Calculated properties

| compound | case | theory | remark | mean F-Au ICOHP (added F bonded to 2 Au) [eV] | mean F-Au bond order ICOBI (added F bonded to 2 Au) |
|---|---|---|---|---|---|
| initially bare Au(111), after adsorbing 27.5 F per nm² | 0.87 nm² cell | r2SCAN+rVV10 | a rebuilt layer, which a real surface needn't reach; from a provisional projection | -2.04 | 0.27 |